Simulation summary

formula  symmetry  system  functional  remark  result
amorphous Zn2SiO4  -  reaction Si-O + CH3OH → Si-OCH3 + H-O of one molecule with one Si-O bond, at one 1.66 Å bond picked for a low transition state and for a low product, with the attacked Si bonded to 4 O, and the leaving O to 1 Si and 2 Zn at angles of 125° and 130° to the bond  r²SCAN+rVV10  a learned potential made the glass; other bonds change too; the highest of 2 saddles  ZPE(TS) − ZPE(free gas) − ZPE(empty glass) 0.02 eV
fluorinated β-phase Ga2O3(010) with terminal and bridging F densities of 2.9 and 8.7 per nm²  -  Cl atom (in Cl3Hf; bonded to Hf, and to Ga of the surface) of reacted HfCl4 (split into Cl3Hf (on F and Ga) and Cl (on Ga)), 0.73 nm⁻² coverage  HSE06 ΔSCF on r²SCAN+rVV10 geometries  not checked against measurements; the surface is metastable, as it has a lower form; other products may be lower  Cl 2p3/2 XPS chemical shift referenced to the Cl atom bonded to Hf in the free HfCl4 molecule -0.29 eV
bare (110) facet of GaP  -  etch step PF3(g) → F (on 1 Ga) + PF2 (on 1 P) (PF3 breaking its P-F bond), 1.25 nm² slab cell  rev-vdW-DF2//r²SCAN+rVV10  not checked against measurements  ΔE‡ relative to the adsorbed state 0.47 eV; saddle-point energy relative to the separated reactants 0.12 eV; Eb,rev 0.41 eV; max_(i<j) (Ej − Ei) along the reaction path 0.47 eV
zinc-blende GeSi  F-43m, No. 216  Au interstitial, ordered host, 1×10²⁰ defects per cm³ in charge state +1, excluding free-carrier scattering  r²SCAN + T-matrix and Boltzmann transport  this method missed its lab check on dopants that give free carriers; may not be converged in the phonon mesh; the real, disordered material conducts heat much less well; rough, as an atom is too loosely held to be harmonic  phononic thermal conductivity kph at 200 K 35.9 W/m·K; phononic thermal conductivity kph at 400 K 23.2 W/m·K; phononic thermal conductivity kph at 600 K 18.6 W/m·K
Ti diffusion along the coincidence interface of Cu(111) with two sheets of graphene  -  matched at 12:13 surface cells, rotated by 16.1°, graphene strained by -1.5% and -1.5%  RPBE+D4  the same calculation in r2SCAN missed its lab check; an idealized interface  Ti_Cu–V_Cu pair migration barrier along [-101] 0.71 eV; Ti_Cu–V_Cu pair migration barrier along [1-21] 0.71 eV
a-In-Zn-O (cation ratio In:Zn = 1:3)  -  In atom (bonded to 5 O; 2.91 Å from the defect) at interstitial H (charge +1; as a hydroxyl; nearest metals Zn at 2.3 Å, Zn at 2.5 Å, In at 2.6 Å, In at 2.9 Å and Zn at 2.9 Å)  LAK on r²SCAN geometries  such values missed their lab check, which had only other elements; a learned potential made the glass; includes a lasting rearrangement of the glass  ¹¹⁵In nuclear quadrupole coupling constant (C_Q) 241 MHz
wurtzite BeO  P63mc, No. 186  As interstitial, charge state +3, free-carrier scattering neglected, defect concentration 1 × 10²⁰ cm⁻³, directionally averaged  PBEsol (partly with r²SCAN force constants) + T-matrix and Boltzmann transport  the same calculation in r2SCAN missed its lab check on dopants that give free carriers; the defect's scattering is probably a little low  lattice thermal conductivity κL at 300 K with the defect modeled as a massless force-constant perturbation 121 W/m·K
polar orthorhombic (Pca2_1) HfO2, Al on 3.12% of cation sites, Sc on 3.12% of cation sites, compensating O vacancies on 1.56% of O sites  -  stress-free, one Hf30AlScO63 SQS, monodomain, 1 = long axis, 3 = polarization direction with fluorite as the nonpolar reference  DFT (LDA)  not checked against measurements  piezoelectric coefficient d33 -3.3 pm/V; piezoelectric coefficient d31 -1.0 pm/V; piezoelectric coefficient d32 -1.6 pm/V; piezoelectric coefficient d15 -0.8 pm/V; piezoelectric coefficient d24 7.2 pm/V; effective piezoelectric coefficient d33,f of a clamped film along c -4.22 pm/V